Crystal	Symmetry	Case	Functional	Remark	Result
fluorinated m-ZrO2(-111), F areal density 18.0 × 10¹⁴ cm⁻²	-	top Zr atom (originally bonded to 6 F; already out on the surface, 6.4 Å from its lattice site) carrying 4 SCH3 (the surface has 4 F fewer), in a rebuilt form of the surface, 1.33 nm² cell	r2SCAN+rVV10	a state may be metastable; includes a rearrangement of the surface; the surface has many rebuilt forms, and lower ones may exist; the surface is metastable, as it has a lower form	QTAIM charge of the Zr atom 2.28 e; total Bader charge of the ligands -1.80 e; outward displacement Δz of the zirconium atom -0.19 Å; shortest bond length between the Zr atom and the surface 2.25 Å; residual coordination number of the Zr atom to the surface 2
indium zinc oxide (amorphous, 1 In per 3 Zn)	-	O atom (bonded to 3 In; 2.65 Å from the defect) at an O vacancy holding two H (charge 0; as two H on metals; the missing O was bonded to 1 In and 3 Zn; nearest metals In at 2.0 Å, Zn at 2.1 Å, Zn at 2.1 Å, Zn at 2.3 Å and In at 3.3 Å)	LAK on r2SCAN geometries	such values missed their lab check; a learned potential made the glass	¹⁷O QCC (C_Q) 4.53 MHz
amorphous In-Ga-Zn-O (In:Ga:Zn = 1:1:4)	-	Ga atom (bonded to 4 O; 3.23 Å from the defect) at an O vacancy with one H 3.8 Å away (charge -1; as H on metal; the missing O was bonded to 1 In, 1 Ga and 2 Zn; the metals nearest to the vacant site are Zn at 1.6 Å, In at 1.6 Å, Zn at 2.1 Å, Zn at 2.4 Å and Ga at 2.9 Å)	r2SCAN meta-GGA	not checked against measurements; a learned potential made the glass; it may ionize in a larger cell; metals trap two of the electrons, and in HSE06 such forms are almost never as stable as charge +1; without the cell's charged background, about 0.2 eV higher per unit of positive charge; with the core hole its sign may differ	initial-state chemical shift of the Ga 1s binding energy from its mean in the defect-free film 0.24 eV; ΔE_B(Ga 1s, initial state) with respect to the same site in the defect-free cell -0.24 eV
P21/c Hf0.25Zr0.75O2 with 12.5% of the cations replaced by Al, charge-balanced by O vacancies at 3.12% site concentration	-	stress-free, one quasi-random Zr21Hf7Al4O62 cell	r2SCAN meta-GGA	not checked against measurements	ε_∞ (mean) 4.61
wurtzite AlN	P63mc	Co on Al's site, charge +2, no free-carrier scattering, 1e20 defects/cm³, averaged over directions	PBEsol (partly with r2SCAN force constants) + T-matrix and Boltzmann transport	the same calculation in r2SCAN missed its lab check on dopants that give free carriers; the defect's scattering is probably a little low; from a small supercell, whose images affect the defect strongly	lattice thermal conductivity at 300 K with a boundary scattering length of 20 nm 26.5 W m⁻¹ K⁻¹; lattice thermal conductivity at 300 K with a boundary scattering length of 100 nm 53.6 W m⁻¹ K⁻¹; lattice thermal conductivity at 300 K with a boundary scattering length of 1000 nm 96.1 W m⁻¹ K⁻¹
clean InN(0001)-2×2 with In adatoms	-	reaction Zn(C2H5)2(g) → ZnC2H5* + C2H5* (dissociative adsorption; ZnC2H5 goes to the In rest atom and C2H5 to the In adatom) at an adatom and the nearest rest atom (bare In and bare In), 1.30 nm² cell	r2SCAN+rVV10	-	ZPE contribution to the overall reaction energy, from the separated reactants to the product 0.00 eV
β-Si3N4(0001) with respective NH2 and NH surface densities of 6.0 and 6.0 nm⁻²	-	reaction Ga-N-H* + TaCl5 → Ga-N-TaCl4* + HCl (next cycle's ligand exchange; following N-H* + GaMe3 → N-GaMe2* + CH4 and then N-GaMe2* + NH3 → N-GaMe(NH2)* + CH4 and then N-GaMe(NH2)* + NH3 → N-Ga(NH2)2* + CH4; the grafted Ga is bonded to one N and one NH2 of the surface), 1.50 nm² cell	transition-state theory on HSE06-D3(BJ)//r2SCAN+rVV10	r2SCAN+rVV10 missed its lab check on barriers; the products lie above the transition state	log10(k/s⁻¹) for barrier crossing from an intermediate at 100 °C 5.6; log10(k/s⁻¹) for barrier crossing from an intermediate at 200 °C 7.5; log10(k/s⁻¹) for barrier crossing from an intermediate at 300 °C 8.7; log10(k/s⁻¹) for barrier crossing from an intermediate at 400 °C 9.5
gaseous WHF	-	name: fluorohydridotungsten	binary-encounter-Bethe (BEB) theory on G0W0 levels//ωB97X-D3(BJ)	not checked against measurements	10 eV total electron ionisation (EI) cross-section 0.341 Å²; 12 eV total electron ionisation (EI) cross-section 0.983 Å²; 15 eV total electron ionisation (EI) cross-section 2.10 Å²; 20 eV total electron ionisation (EI) cross-section 3.88 Å²; 30 eV total electron ionisation (EI) cross-section 5.98 Å²; 50 eV total electron ionisation (EI) cross-section 7.44 Å²
reactant complex (RC) of the silylation RhCl3(g) + SiHCl3(g) → Rh(SiCl3)Cl2(g) + HCl(g)	-	singlet	ωB97X-D3(BJ)	-	r(Rh–Cl) of the scissile bond 2.22 Å; Rh–Cl Mayer BO (bond cleaved in the reaction) 1.00; r(H–Si) of the scissile bond 1.88 Å; H–Si Mayer BO (bond cleaved in the reaction) 0.28; separation of the rhodium and silicon atoms between which the reaction forms a bond 2.27 Å; Mayer bond index of the Rh-Si bond that the reaction creates 0.83
anatase TiO2 with 2 Y for Ti and 1 O vacancy in 24 formula units	-	lowest arrangement found, stress-free, space group Pm, the ideal anatase cell's axes a ≤ b	r2SCAN+rVV10	not checked against measurements	a 3.792 Å; lattice constant b 3.796 Å; lattice parameter c 9.803 Å; formula-unit volume 35.28 Å³; largest departure of a unit-cell angle from 90° 0.1 °
fully H-covered Si(110) (one terminal H per top Si)	-	O atom (in C5H3F6O2; bonded to C, and to Si of the surface; accepting an H bond from O) of reacted hexafluoroacetylacetone (enol) (turned into C5H3F6O2 (with H from the slab, on Si)), coverage 0.80 per nm²	r2SCAN ΔSCF on r2SCAN+rVV10 geometries	not checked against measurements; other products may be lower	O 1s XPS binding-energy shift relative to O bonded to C in gaseous 1,1,1,5,5,5-hexafluoro-2,4-pentanedione -2.03 eV; initial-state part of the O 1s shift (relative to O bonded to C in gaseous Hhfac) -0.35 eV; final-state effect on the O 1s binding-energy shift with respect to O bonded to C in gaseous hexafluoroacetylacetone -1.68 eV
m-HfO2(010) between two Mo(110) contacts (5.6 extra O/nm²)	-	Mo atom (bonded to 1 H at 1.84 Å and 10 Mo at 2.63 to 3.17 Å; bonded to the added H; 2.0 Å into the electrode from the electrode's outer plane) at interstitial H (3.3 Å into the electrode from the electrode's outer plane) in a stack	PBEsol ΔSCF on r2SCAN geometries	atoms' shifts narrowly missed their lab check; one small model of the interface	Mo 3d binding energy shift with respect to the same atom without the defect -0.01 eV; Mo 3d chemical shift due to initial-state effects, relative to the same atom in the defect-free system 0.02 eV; Mo 3d ΔBE, final-state part (with defect minus without, same atom) -0.03 eV
amorphous In-Zn oxide (In:Zn = 1:1)	-	O atom (bonded to 2 In and 1 Zn; 3.85 Å from the defect) at an O vacancy (charge +2; the missing O was bonded to 1 In and 2 Zn; nearest metals Zn at 2.0 Å, Zn at 2.1 Å, In at 2.2 Å, Zn at 3.4 Å and Zn at 3.6 Å)	r2SCAN meta-GGA	such values missed their lab check; a learned potential made the glass	¹⁷O QCC (C_Q) 3.14 MHz; asymmetry parameter η of the electric field gradient tensor 0.31
a Si dangling bond (backed by one Ge, one O and one Si) near the interface of HfO2/SiO2 on Si0.5Ge0.5(001) strained to Si	-	0.7 Å into the Si0.5Ge0.5 from interface 1, the upper (001) face of Si0.5Ge0.5 against SiO2, total charge 0, reaction: Si-H → H in one of that atom's back bonds	RPBE + transition-state theory with a kT/h prefactor	one path at one site in one model; the same calculation in HSE06 missed its lab check	decadic logarithm of the forward rate constant in 1/s, corrected for zero-point energy, at 125 °C -11.6; decadic logarithm of the forward rate constant in 1/s, corrected for zero-point energy, at 400 °C -1.4
perovskite-phase SrTiO3 with Nd occupying 6 of the Sr sites and Al occupying 6 of the Ti sites in 8 formula units	-	one quasi-random cell, stress-free, space group Amm2	DD-PBE0 on r2SCAN+rVV10 geometries	not checked against measurements; 4f levels left out	calculated electronic band gap 4.78 eV
clean m-HfO2(001)	-	surface Hf atom (bonded to 6 O, and to Cl of the adsorbate; 1.1 Å below the adsorbate-free surface's top heavy atom; one of 2 alike) beside intact adsorbed SiCl4, coverage 0.95 per nm²	r2SCAN ΔSCF on r2SCAN+rVV10 geometries	its lab check passed, but had no case like this; the surface is metastable, as it has a lower form; its calibration, in a metal, may not carry over; at best metastable, as a reacted form is lower; less sure for a transition metal in a compound	Hf 4f7/2 BE (vs. E_vac of the adsorbate-free surface, one-point calibration to experiment) 22.29 eV